DFT results

r²SCAN-D4//ωB97X-D3(BJ) gives the gas-phase EI fragmentation RuCl₃ + e⁻ → [RuCl₂]⁺ + Cl + 2e⁻ (remark: not checked against measurements) a thermochemical threshold at 0 K of 12.22 eV.

PBE0-D3(BJ)//ωB97X-D3(BJ) predicts that the gas-phase dissociative electron attachment e⁻ + SnH2F → SnHF + H⁻ (remark: not checked against measurements) has a thermochemical threshold at 0 K of 0.95 eV.

rev-vdW-DF2 on r²SCAN+rVV10 geometries gives one Al atom on free-standing monolayer 1H-WS2 with a vacancy of one W and three of its S neighbours (cut from the upper face) (remark: the same calculation in r2SCAN+rVV10 missed its lab check) an adsorption energy at the most stable site, relative to the isolated atom (positive = bound) of 4.12 eV, a transition-state energy relative to the isolated atom, for passage through the sheet of -2.72 eV, an energy relative to an adatom on the pristine sheet at its deepest site of -3.08 eV and a transition-state energy for passing through the sheet, relative to an adatom on the pristine sheet of -1.67 eV.

optB88-vdW//rev-vdW-DF2 predicts that the dissociation of adsorbed PF₂O into adsorbed PFO and F on Ru(0001) (remark: the same calculation in rev-vdW-DF2 missed its lab check) has an activation energy from the adsorbed reactant of 0.85 eV.

r2SCAN gives a Ge vacancy near the interface of SiO2 on relaxed Si0.75Ge0.25(001) (7.9 Å deep in Si₀.₇₅Ge₀.₂₅ from interface 1, site coordinated by 1 Ge and 3 Si) (remark: one site in one model; the same calculation in HSE06 missed its lab check) a (0/-1) charge transition level above the VBM of Si₀.₇₅Ge₀.₂₅ of 0.22 eV.

PBE0-D3(BJ)/SMD//B3LYP-D4 with no outer waters predicts that the aqueous conversion of [In(CH2N5)(CH3N5)(OH)(H2O)3]⁺ (octahedral, singlet, ligand bound by 2 ring N, protonated at ring N) to [In(CH3N5)2(OH)2(H2O)]⁺ (trigonal bipyramidal, singlet, ligand bound by 2 ring N, protonated at ring N ×2) (balanced by liquid water; ligand, in any protonation state: 5-aminotetrazolate) (remark: not checked against measurements) has a standard-state Gibbs free energy change (25 °C) of 4.1 kJ/mol.

r²SCAN with HSE06 band edges predicts that Fe on Al's site in InAl7N8 [Cm] (an ordered alloy, on the 2a site with 4 N neighbours at a mean 1.91 Å) (remark: this method missed its lab check on levels) has a zero-phonon energy for hole capture at a centre of charge -1 of 3.34 eV, a lattice relaxation energy for hole capture by the -1 charge state of 0.59 eV, a mean phonon energy ħω for hole capture at q = -1 of 79 meV, a lower bound on the Huang–Rhys factor S for hole capture in charge state -1 of 7.5, a classical energy barrier for hole capture by multiphonon emission at charge -1 of 3.17 eV and a free-to-bound emission linewidth at 300 K (hole capture in charge state -1) of 0.54 eV.

HSE06+D3(BJ)//r²SCAN+rVV10 gives a 2-atom Pd cluster on Si(111), with one CH3 on each top Si atom (lowest form found, unreacted with the surface) (remark: the same calculation in r2SCAN+rVV10 missed its lab check; an atom lies within the surface; a much lower form may have been missed; rests on an intact structure that is metastable against reacting with the surface; a lower structure may have been missed; the heaped form may be barely stable, or a saddle) an energy released per atom on forming the adsorbed cluster from free gas-phase atoms (positive if exothermic) of 1.50 eV.